First-principles data

1. gaseous NiCl2(py), name: dichloro(pyridine)nickel: binary-encounter-Bethe (BEB) theory on Hartree-Fock orbitals with an ωB97M-V threshold (remark: not checked against measurements; Hartree-Fock's electronic state may differ from DFT's) electron-impact ionization rate coefficient (Maxwellian electrons, kT = 2 eV) 3.9e-16 m³/s, electron-impact ionization rate coefficient (Maxwellian electrons, kT = 3 eV) 3.5e-15 m³/s, electron-impact ionization rate coefficient (Maxwellian electrons, kT = 5 eV) 2.4e-14 m³/s, electron-impact ionization rate coefficient (Maxwellian electrons, kT = 10 eV) 1.3e-13 m³/s
2. a shorted capacitor of tetragonal (P4mm) PbTiO3 (001) between SrO-ended SrNbO3(001) electrodes, 17 cation planes thick, ending in TiO2, cubic perovskite SrNbO3 strained to fit the film, abrupt single-domain model, planes counted from the interface that the polarization points away from: r2SCAN+rVV10 (remark: not checked against measurements) out-of-plane polar cation-anion offset in cation plane 7 0.31 Å, out-of-plane polar cation-anion offset in cation plane 8 0.40 Å, out-of-plane polar cation-anion offset in cation plane 9 0.29 Å, out-of-plane polar cation-anion offset in cation plane 10 0.36 Å, out-of-plane polar cation-anion offset in cation plane 11 0.26 Å, out-of-plane polar cation-anion offset in cation plane 12 0.30 Å
3. Mo (Im-3m): PBEsol + non-self-consistent spin-orbit coupling on rescaled r2SCAN geometries (remark: not checked against measurements) bulk ballistic conductance per area at 300 K (along [111]) 1.28 ×10¹⁵ S/m²
4. shorted parallel-plate capacitor made of (0001)-oriented WZ GaN and (111)-oriented, nitrogen-terminated HfN electrodes, monodomain film of 8 cation layers, rocksalt HfN electrodes strained to the film lattice, sharp interfaces, layer index increasing along P: r2SCAN+rVV10 (remark: not checked against measurements; an electrode reconstructed) mean cation Bader charge in cation plane 1 1.59 e, mean cation Bader charge in cation plane 2 1.62 e, mean cation Bader charge in cation plane 3 1.62 e, mean cation Bader charge in cation plane 4 1.62 e, mean cation Bader charge in cation plane 5 1.62 e, mean cation Bader charge in cation plane 6 1.62 e
5. amorphous HfO2 with 6.7×10¹⁴ OH/cm², reaction C4H4N* + H2O → pyrrole + OH* at a full inhibitor layer of pyrrole (bound by pyrrole + OH* → C4H4N* + H2O; 3.3 per nm²), cell footprint 1.19 nm²: rev-vdW-DF2//r2SCAN+rVV10 (remark: r2SCAN+rVV10 missed its lab check on layers' densities and losses; one patch of a glass that a learned potential made) reaction energy (from the separated reactants to the adsorbed products) -1.12 eV, reaction energy (from the separated reactants to the separated products) -0.36 eV, desorption energy of the gaseous product 0.76 eV
6. antipolar orthorhombic (Pbca) Hf0.5Zr0.5O2 with La on 6.25% of the cation sites and compensating vacancies on 1.56% of the O sites, clamped to the polar phase's (111) plane at -1% biaxial strain, in its own lowest orientation, one quasi-random Hf15Zr15La2O63 cell: DFT (PBEsol) (remark: not checked against measurements) energy relative to the polar Pca21 film -6.2 meV per formula unit
7. glassy InGaZnO4, O atom (bonded to 2 In and 1 Ga; 2.97 Å from the defect) at an O vacancy (charge 0; the missing O was bonded to 2 Ga and 1 Zn; nearest metals Ga at 1.4 Å, Ga at 1.5 Å, Zn at 2.8 Å, In at 2.9 Å and In at 3.4 Å): LAK on r2SCAN geometries (remark: such values missed their lab check; a learned potential made the glass; includes a lasting rearrangement of the glass) quadrupole coupling C_Q of ¹⁷O 5.36 MHz
8. SiCl2N(C(CH3)(NCH3))(CH3) adsorbed on Si-terminated IrSi(011) (axes b < a < c): rev-vdW-DF2 (remark: some starts fell apart, so it may be short-lived) shortest bond from adsorbate N to surface Si 1.86 Å, shortest bond from adsorbate Si to surface Ir 2.28 Å, longest C-N bond length within the adsorbate 1.47 Å, C-C bond length within the adsorbate 1.50 Å, N-Si bond length within the adsorbate 1.83 Å, longest Si-Cl bond length within the adsorbate 2.15 Å
9. methylated a-SiO2 representing SiOCH, with surface densities of 2.8 nm⁻² for Si-CH3 and 1.4 nm⁻² for OH, reaction O-[C4H12NSi]* + RuCp2 → O-Ru(C5H5)* + [C4H12NSi]C5H5 (RuCp2 = bis(cyclopentadienyl)ruthenium) at a full inhibitor layer of bis(dimethylamino)dimethylsilane (bound by SiMe2(NMe2)2 + H* → SiC4H12N* + C2H7N; 0.7 per nm²), cell footprint 1.45 nm²: HSE06-D3(BJ)//r2SCAN+rVV10 (remark: not checked against measurements; a higher saddle may lie on the way; one patch of a glass that a learned potential made; the slab may have a lower form) transition-state energy (relative to the separated reactants) 3.21 eV, activation barrier (from the adsorbed state) 3.92 eV
10. the gas-phase dissociative electron attachment e⁻ + AlMe2Br → AlMeBr + CH3⁻: CCSD(T)//ωB97X-D3(BJ) (remark: not checked against measurements) thermochemical threshold energy at 0 K 3.47 eV
11. the gas-phase dissociation POBr2⁺ → POBr + Br⁺: ωB97M-V//ωB97X-D3(BJ) (remark: not checked against measurements) dissociation energy at 0 K 4.04 eV
12. antiparallel bilayer SnS2 with AbC AcB stacking, stacking order: bottom → top, anions: uppercase, applied field: D/ε0 out of plane, positive direction: up, geometry: fixed: rev-vdW-DF2 (remark: not checked against measurements) out-of-plane electronic polarizability per area over ε0 (slope of the potential step against the field) 9.84 Å
13. AsGa, S_As-Si_As pair, charge 0, Cs symmetry, local vibrational mode: the 2nd highest of 3: DFT (r2SCAN) harmonic wavenumber 399 cm-1, harmonic wavenumber (64-site cell, one k-point) 407 cm-1, harmonic wavenumber (³⁰Si in place of ²⁸Si at the defect's Si) 389 cm-1
14. Nb4 cluster adsorbed on monolayer MoS2, unreacted on the surface: DFT (PBEsol) (remark: the same calculation in r2SCAN+rVV10 missed its lab check; rests on an intact structure that is metastable against reacting with the surface) energy of the heaped or upright form less the flat-lying form -0.75 eV
15. monoclinic HfO2, space group P21/c, doped with barium (3.12% of cation sites) and containing 1.56% compensating oxygen vacancies, +2% biaxial strain relative to the polar phase's (001) plane, lowest-energy orientation for this phase, one Hf31BaO63 SQS cell: DFT (PBEsol) (remark: not checked against measurements) calculated band gap (counting any defect levels) 3.97 eV
16. near-interface V_N, Si3N4 on the polar faces of Al0.25Ga0.75N, 5.8 Å into the Al0.25Ga0.75N from interface 2, the N face, (000-1), of Al0.25Ga0.75N against Si3N4, at a site bonded to 2 Al + 2 Ga, Fermi level at the VBM of Al0.25Ga0.75N, against N2 molecules: HISS (remark: one site in one model; not checked against measurements) formation energy (charge +3) -1.85 eV, formation energy (charge +2) -0.57 eV, formation energy (charge +1) 0.80 eV, formation energy (charge 0) 5.01 eV
17. gaseous V(vinyl)Cl3, name: trichloro(vinyl)vanadium: ωB97M-V//ωB97X-D3(BJ) change in the cation's energy on relaxing from the neutral's geometry (the cation is rearranged) -0.79 eV, change in the anion's energy on relaxing from the neutral's geometry -0.49 eV
18. a-SiOC (9 at.% C, H-free, Si42C10O64 supercell), reaction Si-O + HCl → Si-Cl + H-O of one molecule with one Si-O bond, reactant complex, for one Si–O bond (1.65 Å, Si–O–Si angle 92°) chosen for a low-lying TS, with 3 O and 1 C around the attacked Si and 2 Si around the leaving O: r2SCAN+rVV10 (remark: the glass is a bond-switching model) distance from the attacked Si to the leaving O 1.66 Å, distance from the attacked Si to the molecule's Cl 4.20 Å, distance from the molecule's Cl to the transferred H 1.31 Å, distance from the leaving O to the transferred H 1.69 Å
19. production of SiH3⁻ plus Al(SiH3)2 by dissociative attachment of a free electron to vapor-phase Al(SiH3)3: B2GP-PLYP-D3(BJ)//ωB97X-D3(BJ) (remark: not checked against measurements) thermochemical threshold energy at 0 K 1.57 eV
20. 180° DW on (10-10) in wurtzite-type Al0.741Zn0.130Hf0.130N, IDB* zigzag inversion boundary, a single random decoration of 216 lattice sites: HSE06 on r2SCAN+rVV10 geometries (remark: not checked against measurements) wall energy 176 mJ/m², mean barrier for the wall to move one step, held flat 364 mJ/m²
21. CuAu-ordered GaAlAs2 (P-4m2), Er on Al's site, an ordered alloy, with the pure elements as reservoirs: rev-vdW-DF2 with HSE06 band edges (remark: the guest's 4f shell is frozen; not checked against measurements) formation energy with Fermi level in mid gap 0.25 eV, most stable charge with Fermi level in mid gap 0.00 e
22. polar orthorhombic (Pca21) Hf0.5Zr0.5O2 with Gd on 6.25% of the cation sites, Ge on 3.12% of the cation sites and compensating vacancies on 1.56% of the O sites, stress-free, one quasi-random Zr15Hf14Gd2GeO63 cell, uniform polarization reversal with oxygen crossing the cation planes, through Pbcm: r2SCAN+rVV10 mean travel of the anions relative to the cations 0.742 Å, effective charge of an anion over its travel -2.02 e
23. clean C54-TiSi2(001), MoCl5 adsorbed on a full inhibitor layer of acetic acid (bound by AcOH → C2H3O2* + H*; 3.2 per nm²), less one molecule per cell,, 1.57 nm² supercell, gas pressure 10 Pa: transition-state theory on optB88-vdW//r2SCAN+rVV10 (remark: not checked against measurements; the slab has a lower form; with estimated vibrations) log10 of the equilibrium fractional coverage by the intact molecule, ignoring reactions (400 °C) 0.0
24. electron-induced loss of a singly charged chlorine cation from gas-phase InHCl leaving neutral InH and 2 free electrons: r2SCAN-D4//ωB97X-D3(BJ) (remark: not checked against measurements) thermochemical threshold energy at 0 K 15.96 eV